Calculated properties

CH3NH2 on the (321) surface of molybdenum / optB88-vdW//rev-vdW-DF2 (remark: the same calculation in rev-vdW-DF2 missed its lab check on binding energies) / Gibbs free energy change on adsorption (harmonic) at 200 °C and 10 Pa: -0.17 eV / Gibbs free energy change on adsorption (harmonic) at 300 °C and 10 Pa: 0.06 eV / Gibbs free energy change on adsorption (harmonic) at 400 °C and 10 Pa: 0.30 eV